Calculated properties

[PBE] AuCu2 (P-3m1), (11-20) surface, 7.0 Å film (remark: doubtful): average DOS within approximately ±0.2 eV of the Fermi level = 0.288 states/eV per atom
[PBEsol] monoclinic MoNb (100) (P2/m, no. 10), film thickness 6.5 Å: average DOS within approximately ±0.2 eV of the Fermi level = 1.166 states/eV per atom
[r2SCAN] HfC, film, in (110) orientation,, ~14 Å thick, outermost Hf replaced by Ta: average DOS within approximately ±0.2 eV of the Fermi level = 0.291 states/eV per atom
[LDA] orthorhombic ordered Hf₀.₅Ti₀.₅Ge (010) (Amm2, no. 38), film thickness 5.7 Å: average DOS within approximately ±0.2 eV of the Fermi level = 0.875 states/eV per atom